Within optB88-vdW//r2SCAN+rVV10, bis(ethylcyclopentadienyl)ruthenium adsorbed on a full inhibitor layer of butyltrihydroxysilane (bound by Si(nBu)(OH)3 + H* → SiC4H11O2* + H2O; 2.8 per nm²), less one molecule per cell, on amorphous SiO2 with 4.1 OH per nm² (1.45 nm² cell) (remark: not checked against measurements; one patch of a glass that a learned potential made; the slab has a lower form) is found to have a non-dissociative adsorption energy (negative if bound) of -1.38 eV. Within rev-vdW-DF2//r2SCAN+rVV10, tetrakis(dimethylamido)hafnium adsorbed on a full inhibitor layer of butylphosphonic acid (bound by BuPO3H2 → PC4H10O3* + ½ H2; 5.7 per nm²) on pristine Ru(0001) (surface cell area 1.57 nm²) (remark: not checked against measurements; the reference layer relaxed to a lower form) is found to have a non-dissociative adsorption energy (negative if bound) of -0.56 eV. Within optB88-vdW//r2SCAN+rVV10, bis(ethylbenzene)molybdenum adsorbed on a full inhibitor layer of acetic acid (bound by AcOH → C2H3O2* + ½ H2; 7.4 per nm²) on pristine W(110) (surface cell area 1.48 nm²) (remark: not checked against measurements) is found to have a non-dissociative adsorption energy (negative if bound) of -0.93 eV. HfCl4 adsorbed on a full inhibitor layer of bis(dimethylamino)dimethylsilane (bound by SiMe2(NMe2)2 + H* → SiC4H12N* + C2H7N; 2.0 per nm²), less one molecule per cell, on beta-Si3N4 (0001) with 6.0 OH and 6.0 NH groups per nm² (surface cell area 1.50 nm²) was studied in HSE06-D3(BJ)//r2SCAN+rVV10 (remark: not checked against measurements; includes a rearrangement of the surface; the slab has a lower form), where its non-dissociative adsorption energy (negative if bound) equals -1.87 eV.